With r2SCAN+rVV10, we obtain for (2,4-dimethylpentadienyl)(ethylcyclopentadienyl)ruthenium adsorbed on a full inhibitor layer of aniline (bound by aniline → C6H6N* + ½ H2; 1.9 per nm²) on pristine Ru(0001) (in-plane cell area 1.57 nm²) a minimum interatomic distance between H of the adsorbed molecule and Ru of the substrate surface of 2.53 Å, a precursor Ru height above the top non-hydrogen atom of the undisturbed layer of 2.9 Å and a net QTAIM (Bader) charge of the adsorbed species of -0.02 e.